crystal, system, theory, effective coordination of Ca atoms, average bond distance of Ca to its bonded neighbors [Å], effective coordination of N atoms, average bond distance of N to its bonded neighbors [Å]
"calcium and zirconium co-doped Al0.75Sc0.25N, hexagonal BN-like polymorph with planarity enforced, 8.33% and 8.33% of cation sites respectively", "zero stress, one Al28Sc12Zr4Ca4N48 special quasirandom structure (SQS)", r2SCAN+rVV10, 4.9, 2.272, 4.3, 2.035